Simulation summary

Q: What does PET-OMat-S (machine-learned potential) give for Sn2GeS3 (P-3m1)?
A: The lowest optical phonon at the zone centre (negative if imaginary) is -89.31 cm⁻¹.